compound	case	functional	remark	result
reaction of adsorbed cyclo[C(C)CHCHCHCH] with adsorbed O to adsorbed cyclo[C(C)CCHCHCH] and OH on Rh(211)	-	RPBE//rev-vdW-DF2	not checked against measurements	ΔE of reaction with adsorbates at infinite separation 0.44 eV
gaseous PO2F⁻	doublet, anion of: fluorodioxophosphorus	ωB97X-D3(BJ)	-	centre-to-ligand P–O distance 1.496 Å; distance between the phosphorus and fluorine atoms 1.643 Å; F–P–O angle 106 °; O–P–O angle 124 °
bare Cu(111)	reaction RuCp2 → C10H9Ru* + H* (by C-H scission; RuCp2 = bis(cyclopentadienyl)ruthenium) at a full inhibitor layer of butylphosphonic acid (bound by BuPO3H2 → PC4H10O3* + ½ H2; 5.4 per nm²), less one molecule per cell,, 1.48 nm² cell, gas at 10 Pa	transition-state theory on optB88-vdW//r2SCAN+rVV10	not checked against measurements; a higher saddle may lie on the way; an unconfirmed saddle; the inhibitors move aside, over an unknown barrier; the reference layer relaxed to a lower form; with estimated vibrations	activation energy for reaction out of the adsorbed state from the Arrhenius equation at 250 °C 3.87 eV; log10 of the forward rate constant from the adsorbed state (s⁻¹) at 250 °C -24.6; log10 of the back-reaction rate constant in s⁻¹ at 250 °C 8.1; log10 of the reactive sticking coefficient at 250 °C -35.9
CH3O* → HCHO* + H* on Ir(111)	-	rev-vdW-DF2	this method missed its lab check	transition-state energy relative to the adsorbed reactant 0.30 eV
hexafluorobutadiene adsorbed on β-Si3N4(0001) with 6.0 F and 6.0 NH per nm²	coverage 0.67 per nm², intact	rev-vdW-DF2//r2SCAN+rVV10	not checked against measurements	adsorption energy, defined as E(adsorbate/surface) − E(surface) − E(free adsorbate) -0.38 eV
amorphous HfO2 sandwiched between TiN(001) electrodes with 5.2 additional O atoms/nm²	interstitial F (2.5 Å into the amorphous HfO2 from the electrode's outer plane; nearest its centre are F at 0.0 Å, Hf at 2.1 Å and Hf at 2.1 Å) in a stack	PBEsol on r2SCAN geometries	atoms' shifts narrowly missed their lab check; one small model of the interface; the stack has a lower, rebuilt form; includes a wider rearrangement of the stack; atoms move off their sites	initial-state contribution to the defect-induced Hf 4f binding-energy shift ΔEB of an individual atom 2.1 Å from the defect center (algebraically lower of 2 distinct shifts at that distance) -0.36 eV; initial-state contribution to the defect-induced Hf 4f binding-energy shift ΔEB of an individual atom 2.1 Å from the defect center (algebraically higher of 2 distinct shifts at that distance) 0.01 eV; defect-induced initial-state O 1s CLS of a single atom at 2.4 Å from the centre of the defect -0.40 eV; defect-induced initial-state O 1s CLS of a single atom at 2.5 Å from the centre of the defect -0.05 eV; defect-induced initial-state O 1s CLS of a single atom at 2.7 Å from the centre of the defect -0.04 eV; defect-induced initial-state Ti 2p CLS of a single atom at 2.7 Å from the centre of the defect -0.22 eV
gas-phase reaction Si(nPr)(OMe)3 + H2O → Si(OH)(OMe)3 + C3H8	-	PBE0-D3(BJ)	-	enthalpy of reaction at 298 K -105.3 kJ mol⁻¹; reaction entropy at 298 K and 1 bar 15 J/(mol K)
otherwise H-terminated Si(001)-2×1	band of the antisymmetric Si-H stretch of SiH3 bonded to Ge (2 modes per cell) at the reacting site after the step SiH3Cl(g) → SiH3* + Cl* (at the two atoms of one dimer (bare Ge and bare Ge)), 2.4 nm² cell	r2SCAN+rVV10	the product may have lower forms	lower end of the band's harmonic frequency range 2216 cm^-1; harmonic wavenumber of the highest mode in the band 2230 cm^-1; ν̃_harm (E ⊥ surface) 2230 cm^-1; harmonic wavenumber for an electric field parallel to the surface 2220 cm^-1
Se vacancy near the interface of amorphous HfO2 on monolayer WSe2	1.6 Å into the monolayer WSe2 from interface 1, at a site bonded to 3 W	HSE06+D3(BJ)	one site in one model; shallow levels aren't counted	thermodynamically stable charge state for a Fermi energy at the VBM of single-layer WSe2 0.00 e; stable defect charge at EC − EF = 0 in 1L WSe2 -2 e
CO on bare TiN(111) (Ti termination)	coverage 1.08 per nm², intact	r2SCAN+rVV10	the slab's magnetism is unchecked; the slab's magnetism is probably much exaggerated	slab deformation energy 0.25 eV; distortion energy of the adsorbate, E_dist,ads 1.91 eV; adsorbate-surface interaction energy relative to the deformed fragments -5.51 eV; nonlocal dispersion component of E_ads -0.18 eV; adsorption-induced change in zero-point energy 0.06 eV; highest normal-mode wavenumber of the adsorbate in the harmonic approximation 1098 cm^-1
gas-phase reaction SiEtCl3 → SiEtCl2 + Cl	-	a collision-limit estimate on ωB97M(2)//PBE0-D3(BJ)	not checked against measurements	log10 of the upper-bound first-order rate constant (s⁻¹) in the high-pressure limit at 200 °C -34.7; log10 of the upper-bound first-order rate constant (s⁻¹) in the high-pressure limit at 300 °C -25.7; log10 of the upper-bound first-order rate constant (s⁻¹) in the high-pressure limit at 400 °C -19.3
the aqueous equilibrium [Ti(C2H4NO2)(OH)3(H2O)] + C2H5NO2 ⇌ [Ti(C2H4NO2)2(OH)2] + 2 H2O	ligand, in any protonation state: glycinate	ωB97M-V/SMD//B3LYP-D4 with 12 explicit outer waters plus a DLPNO-CCSD(T) correction found without them	not checked against measurements, and ωB97M-V/SMD's mean absolute error on binding constants is 1.8 log units	log K value for the reaction at 25 °C -0.6